Computed values

Task: estimate the vdW-DF3-opt2 result for a 2D sheet of kermesite (Sb$_2$OS$_2$) (2 layers thick).
Answer: IP 5.5 eV